Computed values

When a carbon–silicon defect pair (C_O–Si_Al) in alpha-alumina (R-3c, #167) (charge 0, spin 1/2, about C1 symmetry, nucleus: Al with 5 O at 1.86 to 2.04 Å and 1 C at 2.00 Å, 2.0 Å from the atom with the most spin) is calculated with r2SCAN on HSE06 geometries, the quadrupole coupling constant C_Q(²⁷Al) is -10.8 MHz and the net unpaired spin inside the atomic Voronoi polyhedron is 0.021 electrons.
We ran r2SCAN on HSE06 geometries on a beryllium–carbon defect pair (Be_Al–C_N) in aluminum nitride (charge +1, spin 1/2, about Cs symmetry, nucleus: Al with 3 N at 1.86 to 1.88 Å and 1 C at 1.94 Å, 1.94 Å from the atom with the most spin) (remark: this charge is never the stable one) and found that its quadrupole coupling constant C_Q(²⁷Al) is 3.61 MHz and its net unpaired spin inside the atomic Voronoi polyhedron is 0.006 electrons.